Simulation summary

Task: estimate the r2SCAN result for La2AlGe (space group Amm2).
Answer: net magnetization 0.00 μB per atom